According to GGA-PBEsol, the (110) facet of MgGa (Cmcm) (11.0 Å thin film) (remark: doubtful) has a density of states within about 0.2 eV of the Fermi level of 0.305 states/eV per atom.
According to GGA-PBEsol, BaSr3Ir4 (Pm) has a density of states within about 0.4 eV of the Fermi level of 0.564 states/eV per atom and an energy of mixing from BaIr and SrIr in the Pnma structure of 3.351 meV/atom.
At the GGA-PBEsol level, the (100) facet of SnAs (I4mm) (5.9 Å thin film) shows a work function of 4.69 eV.
At the GGA-PBEsol level, the (10-10) facet of Zr2Ni4InGa (P-3m1) (10.8 Å thin film) shows a density of states within about 0.2 eV of the Fermi level of 0.720 states/eV per atom.
At the PET-OMat-S (machine-learned potential) level, a Mo atom occupying a Nb lattice site (Mo_Nb) (site 1 of 2) in ZrNb2WN4 (P3m1) (1 of 8 replaced) shows a substitution energy of 1.72 eV.
At the GGA-PBEsol level, a neutral Ag vacancy in ScPtAg (P4/nmm) (24-atom cell) shows a density of states within about 0.4 eV of the Fermi level of 0.535 states/eV per atom.
According to r²SCAN, BaIn2O4 (Fd-3m) has a bulk modulus of 122 GPa.
At the HISS level, the (001) facet of Fe3N2 (Pnma) (22.0 Å thin film) (remark: doubtful: this k-mesh is coarse for a metal) shows a work function of 4.31 eV.
According to PBEsol+U, Mn substituting for Ti in tetragonal SrTiO3 (I4/mcm) (1 in 8) has a net spin moment of the cell of 3.001 μB and a largest spin moment on one atom of 2.957 μB.
At the HSE level, a (110)-cut slab of Zr2PdAl (approx. thickness 11 Å, In instead of the outermost Al) shows a density of states within about 0.2 eV of the Fermi level of 0.467 states/eV per atom.
At the EAM (force field) level, Ag3Pt2Cu3 (C2/m) shows a bulk modulus of 142 GPa.
At the HSE level, Sc2CoAl3 (P6_3/mmc) shows a density of states within about 0.4 eV of the Fermi level of 0.372 states/eV per atom.
At the LDA level, a La atom occupying an Y lattice site (La_Y) in YSc2In3N6 (P4/mmm) (1 of 4 replaced) (remark: doubtful: it includes the strain energy of another functional's geometry) shows a substitution energy of 2.39 eV.
According to AM05, Sc2PAs (P63/mmc) has a density of states within about 0.2 eV of the Fermi level of 0.170 states/eV per atom.
According to HSE, Tl2Se2O5 (P1) has a lattice constant a of 4.999 Å, a lattice constant b of 6.320 Å and a lattice constant c of 7.570 Å.
According to OFR2, HfCuGa (P-62m) (remark: doubtful: it includes the strain energy of another functional's geometry) has a formation energy of -0.42 eV/atom.
According to r²SCAN+D3(BJ), a Ba atom occupying a Rb lattice site (Ba_Rb) in RbNbOBr4 (C2) (1 of 4 replaced) has a lattice constant a of 13.21 Å, a lattice constant b of 4.052 Å, a lattice constant c of 7.699 Å, a mean distance from the doped site to its 8 nearest neighbours of 3.340 Å and a change in volume per atom of -1.230 %.
According to r²SCAN+D3(BJ), Pt5Se7STe2 (P-1) (close pair) has a density of states within about 0.4 eV of the Fermi level of 0.238 states/eV per atom and an interaction energy of the pair (negative for attraction) of -0.015 eV.
At the HSE level, the (100) facet of CaRh2Ge2 (P4/nmm) (8.4 Å thin film) shows a density of states within about 0.2 eV of the Fermi level of 0.280 states/eV per atom.
At the r²SCAN level, the (100) surface of β-PbO2 (P42/mnm) (10.0 Å film) shows a surface energy of 0.95 J/m2.
According to r²SCAN, Ga substituting for Sn in Mo6SnSe8 (R-3) (1 in 4) has a lattice constant a of 9.632 Å, a lattice constant c of 11.94 Å, a mean distance from the doped site to its 8 nearest neighbours of 3.151 Å and a change in volume per atom of 0.074 %.
According to HSE, Be2Sn2PAs3 (C2) has a lattice constant a of 12.44 Å, a lattice constant b of 5.545 Å, a lattice constant c of 5.543 Å, a density of 4.954 g/cm³, a mean distance to the nearest neighbour of 2.305 Å and a β of the conventional cell of 116.3 °.
According to SevenNet-l3i5 (machine-learned potential), a neutral Al vacancy in Ti2Ru2NiAl (P3m1) (36-atom cell, from the pure elements) has a formation energy of 3.11 eV.
According to r²SCAN+SOC, a Ga atom occupying a Sn lattice site (Ga_Sn) in K2NbSnO6 (Fm-3m) (1 of 4 replaced) has a density of states within about 0.4 eV of the Fermi level of 0.577 states/eV per atom.
According to HSEsol, a 2D sheet of HfZr2S6 (P-31m) (2L) has a theoretical band gap of 1.88 eV.
According to HSE, KGeVCl6 (P312) has a theoretical band gap of 2.16 eV.
According to PBEsol+DMFT, Hf5Cr3Zn4N4 (Cm) has a largest lasting moment of a d shell in the paramagnet of 3.218 μB and a largest instantaneous moment of a d shell of 3.536 μB.
According to GGA-PBEsol, SnCSi6 (I212121) has a formation energy of 0.19 eV/atom.
At the HSE level, the (100) facet of Fe4Co3 (I4/mmm) (4.2 Å thin film) (remark: doubtful: the cells may be in different spin or electronic states, so their differences needn't come from the stated change) shows a density of states within about 0.2 eV of the Fermi level of 0.232 states/eV per atom, a spin polarisation near the Fermi level of 3.28 % and a largest spin moment on one atom of 3.463 μB.
At the r²SCAN level, the (100) facet of CaCuSn (P4/nmm) (8.9 Å thin film) shows a work function of 3.73 eV.
At the GGA-PBEsol level, a (001)-cut slab of MnNi2 (approx. thickness: 11 Å, orientation: {100} (parent cubic basis), substitution: Pd for outermost Mn) shows a mean distance to the nearest neighbour of 2.445 Å, a height between the outermost atoms of 9.251 Å and a distance from a replaced site to the nearest atom of the rest of the film of 2.492 Å.
According to GGA-PBEsol, Fe2Se3 (R-3c) has a density of states within about 0.4 eV of the Fermi level of 0.849 states/eV per atom.